Calculated properties

In2Si5 (space group No. 166) was studied in DFT (r2SCAN) (remark: doubtful), where its density of states within about 0.2 eV of the Fermi level equals 0.362 states/eV per atom. Within DFT (PBEsol), Hf5Ru3 (space group P4/mmm) is found to have a density of states within about 0.2 eV of the Fermi level of 0.679 states/eV per atom, a shear modulus (Hill average) of 87.17 GPa, a Young's modulus (Hill average) of 224.3 GPa, an elastic constant C11 of 331.5 GPa, an elastic constant C12 of 104.4 GPa and an elastic constant C13 of 112.8 GPa. Within MS2, ZrZn2 (space group Fd-3m) (on the lattice of ZrCo2) is found to have a density of states within about 0.2 eV of the Fermi level of 1.015 states/eV per atom. Within SG4, BaPd2AsSb (space group No. 139) is found to have a density of states within about 0.2 eV of the Fermi level of 0.456 states/eV per atom. Within SCAN+rVV10, MoB (space group I41/amd) (at 2 GPa) is found to have a density of states within about 0.2 eV of the Fermi level of 0.302 states/eV per atom. Within WC, WMo3 (space group P2/m) (+0.75% uniaxial strain along [001]) is found to have a density of states within about 0.2 eV of the Fermi level of 0.597 states/eV per atom and a mean Fermi velocity of 6.990 10⁵ m/s. Within r²SCAN+SOC, BaCoCu2 (space group No. 166) is found to have a density of states within about 0.2 eV of the Fermi level of 0.551 states/eV per atom, a largest spin moment on one atom of 2.010 μB and a largest orbital moment on one atom, in size of 0.067 μB. Nb4Ni3 (space group No. 191) was studied in hybrid DFT (HSE06), where its density of states within about 0.2 eV of the Fermi level equals 0.730 states/eV per atom, its shear modulus (Hill average) equals 109.8 GPa, its Young's modulus (Hill average) equals 280.5 GPa, its elastic constant C11 equals 374.6 GPa, its elastic constant C12 equals 124.2 GPa and its elastic constant C13 equals 122.0 GPa. V2NbB4 (space group No. 71) (on the lattice of Zr2NbB4) was studied in DFT (r2SCAN), where its density of states within about 0.2 eV of the Fermi level equals 0.507 states/eV per atom. Ti4PdCu (space group Cmmm) was studied in revTPSS, where its density of states within about 0.2 eV of the Fermi level equals 0.631 states/eV per atom. Within DFT (r2SCAN), Fe2CoAl2Ga2 (space group No. 69) (-4.5% biaxial strain in the (001) plane, other dimensions held) is found to have a density of states within about 0.2 eV of the Fermi level of 0.343 states/eV per atom, an energy relative to the unstrained cell of 81.39 meV/atom and a mean in-plane stress, positive in tension of -25.21 GPa. LaZn2SbAs (space group No. 129) was studied in r²SCAN+SOC, where its density of states within about 0.2 eV of the Fermi level equals 0.343 states/eV per atom. Zr6Ge2N (space group No. 162) (+1% biaxial strain in the (11-20) plane) was studied in r²SCAN+SOC, where its density of states within about 0.2 eV of the Fermi level equals 0.749 states/eV per atom. Pt3Pd2Cu (space group P-3m1) (at 6 GPa) was studied in DFT-LDA, where its density of states within about 0.2 eV of the Fermi level equals 1.423 states/eV per atom. Within DFT (PBEsol), YNi4Ga2Al (space group No. 166) is found to have a density of states within about 0.2 eV of the Fermi level of 0.484 states/eV per atom. BaLaTi2O6 (space group No. 123) (at 10 GPa) was studied in DFT (PBEsol), where its density of states within about 0.2 eV of the Fermi level equals 0.243 states/eV per atom. Within DFT (PBEsol), Ti2MoAl3 (space group Cmmm) is found to have a density of states within about 0.2 eV of the Fermi level of 0.669 states/eV per atom. NiSbSe4 (space group No. 12) (at 1 GPa) was studied in hybrid DFT (HSE06), where its density of states within about 0.2 eV of the Fermi level equals 0.475 states/eV per atom. Zr2IrNi3Si4 (space group P-4m2) (+0.5% biaxial strain in the (001) plane) was studied in rVV10, where its density of states within about 0.2 eV of the Fermi level equals 0.400 states/eV per atom. Within DFT (r2SCAN), AgCu6Ge (space group P-6m2) is found to have a density of states within about 0.2 eV of the Fermi level of 0.280 states/eV per atom. NiRh7Pd2 (space group No. 5) (+1.6% biaxial strain in the (001) plane) was studied in DFT (PBEsol), where its density of states within about 0.2 eV of the Fermi level equals 1.653 states/eV per atom, its spin polarisation near the Fermi level equals -1.48 %, its largest spin moment on one atom equals 0.379 μB, its energy relative to the unstrained cell equals 10.92 meV/atom and its mean in-plane stress, positive in tension equals 7.727 GPa. LaFeSi3 (space group No. 107) was studied in SCAN, where its density of states within about 0.2 eV of the Fermi level equals 0.436 states/eV per atom. ZrTaNb6 (space group No. 38) (+3.6% shear strain between [001] and [010]) was studied in hybrid DFT (HSE06), where its density of states within about 0.2 eV of the Fermi level equals 1.088 states/eV per atom, its energy relative to the unstrained cell equals 1.930 meV/atom and its shear stress equals 0.988 GPa. TiMo2TaSi4 (space group No. 25) (-1.2% biaxial strain in the (100) plane) was studied in DFT (PBEsol) (remark: doubtful), where its density of states within about 0.2 eV of the Fermi level equals 0.427 states/eV per atom and its energy relative to the unstrained cell equals 3.838 meV/atom. Mn3CoNi4 (space group No. 123) (-1.5% biaxial strain in the (001) plane) was studied in DFT (PBEsol), where its density of states within about 0.2 eV of the Fermi level equals 1.375 states/eV per atom, its spin polarisation near the Fermi level equals 7.80 %, its largest spin moment on one atom equals 1.713 μB and its mean in-plane stress, positive in tension equals -4.210 GPa. RbAg3I6 (space group No. 65) (at 6 GPa) was studied in hybrid DFT (HSE06), where its density of states within about 0.2 eV of the Fermi level equals 0.326 states/eV per atom. Within DFT-LDA, Mg4HgTe5 (space group No. 166) is found to have a density of states within about 0.2 eV of the Fermi level of 0.226 states/eV per atom. Within OFR2, NiAs-type IrSn is found to have a density of states within about 0.2 eV of the Fermi level of 0.381 states/eV per atom and a mean Fermi velocity of 7.968 10⁵ m/s. TiGa7 (space group Fm-3m) (-0.5% biaxial strain in the (001) plane) was studied in DFT-LDA, where its density of states within about 0.2 eV of the Fermi level equals 0.536 states/eV per atom. W2CoAl3 (space group No. 166) (-1.5% biaxial strain in the (0001) plane) was studied in DFT (PBEsol), where its density of states within about 0.2 eV of the Fermi level equals 0.303 states/eV per atom, its energy relative to the unstrained cell equals 8.719 meV/atom and its mean in-plane stress, positive in tension equals -6.928 GPa. Within HISS+SOC, AgAu2Pb (space group No. 36) (remark: doubtful) is found to have a density of states within about 0.2 eV of the Fermi level of 0.255 states/eV per atom. Within DFT (PBEsol), Y2Hf2Rh3 (space group R-3m) is found to have a density of states within about 0.2 eV of the Fermi level of 0.640 states/eV per atom.